We ran r2SCAN on Zn substituting for Rh at the Σ5 (310)[001] symmetric tilt grain boundary in CsCl-type RhAl (substituting on the most open Rh site, one solute atom per 0.84 nm²) (remark: not checked against measurements) and found that its segregation energy from substitutional solution in the RhAl bulk (negative when the solute is bound) is -0.96 eV.